Computed values

dielectric-dependent r2SCAN hybrid on r2SCAN geometries run on Si (space group Fd-3m), hafnium interstitial at the 90° Shockley partial, Burgers vector 1/6⟨112⟩, line along ⟨110⟩, glide plane (111), core structure: glide set, with the single-period reconstruction, one defect per 15.4 Å of line (remark: the same calculation in r2SCAN missed its lab check; the clean core has a lower form, which was corrected for) finished: binding energy to the dislocation in charge state +1 (positive = attractive) = 1.21 eV
dielectric-dependent r2SCAN hybrid on r2SCAN geometries run on GaAs (gallium arsenide) (space group F-43m), Zn on Ga's site at the As core of the perfect 60° dislocation, Burgers vector 1/2⟨110⟩, line along ⟨110⟩, glide plane (111), core structure: glide set, with a 5/7 ring and a single period, one defect per 16.0 Å of line (remark: the same calculation in r2SCAN missed its lab check in Si; includes the potential of a charged line, which depends on the cell) finished: binding energy to the dislocation in charge state -1 (positive = attractive) = 0.29 eV
r²SCAN run on SiC (space group F-43m), B substituting for C at the C-core Lomer edge dislocation, Burgers vector 1/2⟨110⟩, line along ⟨110⟩, glide plane (001), core structure: 5/7 ring, one defect per 12.3 Å of line (remark: this method missed its lab check in Si; the crystal between the cell's cores is strongly sheared) finished: binding energy to the dislocation (positive = attractive) for a mid-gap Fermi level, charge state 0 at the core and -1 in the bulk = 1.07 eV, binding energy to the dislocation in charge state +1 (positive = attractive) = 1.98 eV, binding energy to the dislocation in charge state 0 (positive = attractive) = 1.51 eV, binding energy to the dislocation in charge state -1 (positive = attractive) = 1.06 eV